Calculations on monolayer ZrSe2 on a polar monolayer of α-In2Se3-type Al2Se3 (1×1 on 1×1 cells, the polar layer strained to fit, the polar layer's dipole towards ZrSe2, which lies on its fourfold side) with rev-vdW-DF2 (remark: not checked against measurements; rough, as the gap is nearly or fully closed; sensitive to the choice of valence shells) yield an interlayer cohesive energy of 19.09 meV Å⁻² and an interlayer distance between facing atomic planes of 3.080 angstrom.

Calculations on a bilayer of H-MoSTe (S-Mo-Te from the bottom) sliding from AbA BcB to AbA CaC stacking (sites lettered from the bottom, anions in capitals) with LDA (remark: not checked against measurements; rough, as the gap is nearly or fully closed; the LDA lacks long-range dispersion) yield an interlayer binding energy (in AbA BcB stacking) of 16.02 meV/Å².

Calculations on a bilayer of GaSe-type GaInS2 (S-Ga-In-S from the bottom) on PtSe2 sliding from AbC AbbA to AbC BccB stacking (sites lettered from the bottom, anions in capitals, strained to a common lattice) with optB86b-vdW (remark: not checked against measurements; sensitive to the choice of valence shells) yield an interlayer binding energy (in AbC AbbA stacking) of 20.53 meV/Å², a sliding barrier height leaving AbC AbbA stacking of 25.12 meV per unit cell, a sliding barrier per area out of AbC AbbA stacking of 2.100 meV Å⁻², a sliding barrier per unit cell out of AbC BccB stacking of 12.88 meV per unit cell and a peak interlayer shear stress (out of AbC AbbA stacking) of 486 MPa.

Calculations on a bilayer of SnSSe (Se-Sn-S from the bottom) on GaSe sliding from AbbA BcA to AbbA CaB stacking (sites lettered from the bottom, anions in capitals, strained to a common lattice) with r2SCAN+rVV10 (remark: not checked against measurements) yield an interlayer binding energy (in AbbA BcA stacking) of 15.36 meV/Å², a barrier to slide out of AbbA BcA stacking of 15.62 meV per unit cell, a sliding barrier per area (out of AbbA BcA stacking) of 1.287 meV/Å² and a sliding barrier out of AbbA CaB stacking of 11.79 meV per unit cell.

Calculations on a 6-layer WS2 with stacking sequence AbA-BcB-AbA-BcB-CaC-AbA (sites lettered from the bottom, anions in capitals) with r2SCAN+rVV10 (remark: not checked against measurements) yield an interlayer binding energy per unit area per interface of 22.39 meV Å⁻².

With rev-vdW-DF2, we obtain for a bilayer of GaSe-type GaInTe2 (Te-Ga-In-Te from the bottom) sliding from AbbA BaaB to AbbA CbbC stacking (sites lettered from the bottom, anions in capitals) (remark: not checked against measurements; sensitive to the choice of valence shells) an interlayer binding energy (in AbbA CbbC stacking) of 15.97 meV/Å², a ΔE_slide from AbbA CbbC stacking of 26.42 meV per unit cell, a sliding barrier per area (out of AbbA CbbC stacking) of 1.726 meV/Å², a sliding barrier out of AbbA BaaB stacking of 18.62 meV per unit cell and a peak interlayer shear stress (out of AbbA CbbC stacking) of 361 MPa.

With optB86b-vdW, we obtain for a bilayer of PtSSe (Se-Pt-S from the bottom) on H-MoTe2 sliding from AbA BcA to AbA CaB stacking (sites lettered from the bottom, anions in capitals, strained to a common lattice) (remark: not checked against measurements; sensitive to the choice of valence shells) an interlayer binding energy (in AbA BcA stacking) of 23.60 meV/Å², a sliding barrier (out of AbA BcA stacking) of 23.29 meV per unit cell, a sliding barrier per area (out of AbA BcA stacking) of 2.112 meV/Å², an interlayer sliding barrier starting from the AbA CaB configuration of 20.51 meV per unit cell and a peak interlayer shear stress (out of AbA BcA stacking) of 521 MPa.

Calculations on a bilayer of SnSSe (S-Sn-Se from the bottom) on SnSe2 sliding from AbC AbC to AbC BcA stacking (sites lettered from the bottom, anions in capitals, strained to a common lattice) with r2SCAN+rVV10 (remark: not checked against measurements) yield an interlayer binding energy for AbC AbC stacking of 16.05 meV Å⁻², an interlayer slip barrier from AbC AbC stacking of 25.89 meV per unit cell, a sliding barrier per area out of AbC AbC stacking of 2.099 meV Å⁻², an energy barrier for sliding out of AbC BcA stacking of 9.41 meV per unit cell and a τ_max for interlayer sliding out of AbC AbC stacking of 420 MPa.